Calculated properties

1. GaSb (F-43m) with S on 1.56% of the Sb sites (2.7×10²⁰ cm⁻³), periodic array of neutral dopants, at the undoped r2SCAN+rVV10 lattice: r²SCAN (remark: not checked against measurements) spin-orbit correction to the Fermi energy measured from the conduction band minimum of the undoped host with rigid bands at the same electron density -0.004 eV
2. heavily germanium-doped BAs (F-43m, 1.1×10²¹ dopant atoms/cm³ on 3.12% of the boron sites), neutral dopants in a periodic supercell, undoped r2SCAN lattice parameters: r²SCAN (remark: not checked against measurements) spin-orbit correction to the Fermi energy measured from the conduction band minimum of the undoped host with rigid bands at the same electron density 0.000 eV
3. F-doped In₂O₃ (Ia-3, 4.8×10²⁰ cm⁻³, 1.04% of O sites substituted), neutral dopants in a periodic supercell, undoped r2SCAN lattice parameters: r²SCAN (remark: not checked against measurements) spin-orbit correction to the Fermi energy measured from the conduction band minimum of the undoped host with rigid bands at the same electron density -0.001 eV
4. heavily germanium-doped BP (F-43m, 1.3×10²¹ dopant atoms/cm³ on 3.12% of the phosphorus sites), neutral dopants in a periodic supercell, undoped r2SCAN lattice parameters: r²SCAN (remark: not checked against measurements) spin-orbit correction to the Fermi level's depth below the valence band maximum of the undoped host with rigid bands at the same hole density 0.014 eV
5. ZnO:As (P63mc, [As] = 1.2×10²¹ cm⁻³, 2.78% of Zn sites), periodic array of neutral dopants, at the undoped r2SCAN lattice, site symmetry m: r²SCAN (remark: not checked against measurements; another form is close in energy, and other methods may prefer it) spin-orbit correction to the Fermi energy measured from the conduction band minimum of the undoped host with rigid bands at the same electron density 0.001 eV
6. Zn2SnO4 (P4122) with W on 3.12% of the Zn sites (7.7×10²⁰ cm⁻³), periodic array of neutral dopants, site beside 6 O, at the undoped r2SCAN lattice, site symmetry 2: r²SCAN (remark: not checked against measurements) spin-orbit correction to the Fermi energy measured from the conduction band minimum of the undoped host with rigid bands at the same electron density 0.000 eV
7. InAlP₂:Si (P-4m2, 12.5% of In sites, [Si] = 1.4×10²¹ cm⁻³), ordered alloy, periodically repeated neutral dopants, lattice constants fixed at the undoped r2SCAN values: r²SCAN (remark: not checked against measurements) spin-orbit correction to the Fermi energy measured from the conduction band minimum of the undoped host with rigid bands at the same electron density 0.023 eV
8. cubic SrTiO₃ (Pm-3m) doped with La on 12.5% of the Sr sites (2.1×10²¹ cm⁻³), neutral dopants in a periodic supercell, undoped r2SCAN lattice parameters: r²SCAN (remark: not checked against measurements; forms that distort the whole host were lower) spin-orbit correction to the Fermi energy measured from the conduction band minimum of the undoped host with rigid bands at the same electron density 0.010 eV
9. heavily doped GaP (F-43m) with 3.12% substitution of Ga by Si ([Si] = 7.7×10²⁰ cm⁻³), neutral dopants in a periodic supercell, undoped r2SCAN lattice parameters: r²SCAN (remark: not checked against measurements) spin-orbit correction to the Fermi energy measured from the conduction band minimum of the undoped host with rigid bands at the same electron density 0.000 eV
10. Zn₂SnO₄ (P₄₁₂₂) containing 7.7×10²⁰ cm⁻³ substitutional In on Zn sites (3.12% site fraction), neutral charge state, periodic dopant images, 6 O nearest neighbours, cell held at the pristine r2SCAN lattice, site symmetry 2: r²SCAN (remark: not checked against measurements; another form is close in energy, and other methods may prefer it) spin-orbit correction to the Fermi energy measured from the conduction band minimum of the undoped host with rigid bands at the same electron density 0.000 eV